According to LAK on r²SCAN geometries, an O atom (bonded to 1 Ga and 2 Zn at 1.82 to 1.96 Å) in amorphous InGaZnO₄ with a low mass density of 4.75 g cm⁻³ (defect-free, quenched sample 5) (remark: such values missed their lab check; a learned potential made the glass) has a NQCC C_Q for ¹⁷O of -4.69 MHz.